{"formula": "CeHTe", "sg": "P63/mmc", "xc": "r2SCAN+rVV10", "ρ [g/cm^3]": 6.81, "atomisation energy per atom [eV/atom]": 4.39}
{"formula": "LiSi5BO12", "sg": "Cc, #9", "xc": "DFT-r2SCAN", "ρ [g/cm^3]": 1.58, "decomposition energy ΔEd (compound minus competing phases) [meV atom⁻¹]": 72, "atomisation energy per atom [eV/atom]": 6.29}